{"formula": "Y-doped 180° (100) domain wall (Y on the Hf site) in the polar orthorhombic Pca2_1 phase of HfO2", "case": "tetragonal order retained and polar layers in registry across the DW, defect charge -1, site (0, 0, 0) of the nonpolar reference cell, 1 defect/51 Å² of DW", "xc": "PBEsol on r2SCAN+rVV10 geometries", "remark": "not checked against measurements; uncorrected for its images' field, which can attract the wall", "abs(ΔE) between the two domains [eV]": 0.004}
{"formula": "substitutional La on the Hf site with a paired O vacancy at the 180° domain boundary on the (100) plane in polar Pca2₁ HfO2", "case": "with the tetragonal pattern reversed and the polar layers in register, charge +1, defect at (0, 0, 0) and (0.25, -0.25, 0.25) of the non-polar parent's cell, 3-fold O site, one defect per 51 Å² of wall", "xc": "LDA on r2SCAN+rVV10 geometries", "remark": "not checked against measurements; the defect's form is only metastable; uncorrected for its images' field, which can attract the wall", "abs(ΔE) between the two domains [eV]": 0.014}
{"formula": "substitutional Y on the Zr site with a paired O vacancy at the 180° domain boundary on the (010) plane in polar Pca2₁ ZrO2", "case": "wall: tetragonal pattern retained and polar layers in register, charge: +1, defect positions: (0, 0, 0) and (-0.25, -0.25, -0.25) in nonpolar parent cell, site: O (CN 3), wall area per complex: 54 Å²", "xc": "HSE06 on r2SCAN+rVV10 geometries", "remark": "not checked against measurements; the defect's form is only metastable; uncorrected for its images' field, which can attract the wall", "abs(ΔE) between the two domains [eV]": 0.038}
{"formula": "O-site vacancy at the (100)-plane 180° domain wall in Pca2₁ orthorhombic HfO2", "case": "with the tetragonal pattern reversed and the polar layers in register, charge +1, defect at (0.25, 0.75, 0.25) of the non-polar parent's cell, 3-fold O site, one defect per 51 Å² of wall", "xc": "r2SCAN+rVV10", "remark": "not checked against measurements; uncorrected for its images' field, which can attract the wall", "abs(ΔE) between the two domains [eV]": 0.000}
{"formula": "Y-doped 180° (010) domain wall (Y on the Hf site) in the polar orthorhombic Pca2_1 phase of Hf0.5Zr0.5O2", "case": "tetragonal distortion pattern retained, polar layers in registry, alternating (001) cation planes, q = -1, defect at fractional coordinates (0, 0, 0) of the nonpolar parent, 53 Å² of wall per defect", "xc": "LDA on r2SCAN+rVV10 geometries", "remark": "not checked against measurements; uncorrected for its images' field, which can attract the wall", "abs(ΔE) between the two domains [eV]": 0.000}
{"formula": "lanthanum substituting for aluminum at the 180-degree domain wall on (10-10) in wurtzite AlN", "case": "IDB* (zigzag) domain wall, total defect charge q = 0, one per 93 Å² of wall area", "xc": "r2SCAN on r2SCAN+rVV10 geometries", "remark": "not checked against measurements", "abs(ΔE) between the two domains [eV]": 0.000}
{"formula": "Gd in place of Hf at the head-to-tail 90° domain wall on (011) in polar orthorhombic (Pca21) HfO2", "case": "a twin that exchanges b and c, by the operation (a,c,b), charge -1, defect at (0.5, 0.5, 0) of the non-polar parent's cell, one defect per 74 Å² of wall", "xc": "r2SCAN+rVV10", "remark": "not checked against measurements; the two domains differ here, though by symmetry they shouldn't; the periodic cell distorts the wall's potential step; uncorrected for its images' field, which can attract the wall", "abs(ΔE) between the two domains [eV]": 0.032}
{"formula": "N in place of O at the 180° domain wall on (100) in polar orthorhombic (Pca21) Hf0.5Zr0.5O2", "case": "with the tetragonal pattern kept and the polar layers in register, cations ordered in planes that alternate along c, charge -1, defect at (0.25, 0.75, 0.25) of the non-polar parent's cell, 3-fold O site, one defect per 51 Å² of wall", "xc": "r2SCAN on r2SCAN+rVV10 geometries", "remark": "not checked against measurements; uncorrected for its images' field, which can attract the wall", "abs(ΔE) between the two domains [eV]": 0.037}
{"formula": "O-site vacancy at the (100)-plane 180° domain wall in Pca2₁ orthorhombic Hf0.5Zr0.5O2", "case": "one defect of charge +2 per 51 Å² of wall, located at (0.25, 0.75, 0.25) of the non-polar parent cell, 3-coordinate oxygen site, cation species alternating plane by plane along c, tetragonal pattern conserved, polar layers in registry", "xc": "LDA on r2SCAN+rVV10 geometries", "remark": "not checked against measurements; the defect changes its form as the wall passes; the periodic cell distorts the wall's potential step; uncorrected for its images' field, which can attract the wall", "abs(ΔE) between the two domains [eV]": 0.076}
{"formula": "substitutional Al on the Hf site with a paired O vacancy at the 180° domain boundary on the (010) plane in polar Pca2₁ HfO2", "case": "wall: tetragonal pattern retained and polar layers in register, charge: +1, defect positions: (0, 0, 0) and (0.25, -0.25, 0.25) in nonpolar parent cell, site: O (CN 3), wall area per complex: 53 Å²", "xc": "LDA on r2SCAN+rVV10 geometries", "remark": "not checked against measurements; the defect partly reverses its neighbours; uncorrected for its images' field, which can attract the wall", "abs(ΔE) between the two domains [eV]": 0.740}
{"formula": "substitutional La on the Hf site with a paired O vacancy at the 180° domain boundary on the (100) plane in polar Pca2₁ Hf0.5Zr0.5O2", "case": "tetragonal distortion pattern retained, polar layers in registry, alternating cation planes along [001], q = +1, defect pair at fractional coordinates (0, 0, 0) and (0.25, -0.25, -0.25) of the nonpolar parent, 3-coordinate O site, 51 Å² of wall per pair", "xc": "r2SCAN on r2SCAN+rVV10 geometries", "remark": "not checked against measurements; uncorrected for its images' field, which can attract the wall", "abs(ΔE) between the two domains [eV]": 0.773}
{"formula": "substitutional Al on the Zr site with a paired O vacancy at the 180° domain boundary on the (100) plane in polar Pca2₁ ZrO2", "case": "wall: tetragonal pattern retained and polar layers in register, charge: +1, defect positions: (0, 0, 0) and (0.25, -0.25, 0.25) in nonpolar parent cell, site: O (CN 3), wall area per complex: 51 Å²", "xc": "LDA on r2SCAN+rVV10 geometries", "remark": "not checked against measurements; the defect partly reverses its neighbours; uncorrected for its images' field, which can attract the wall", "abs(ΔE) between the two domains [eV]": 0.315}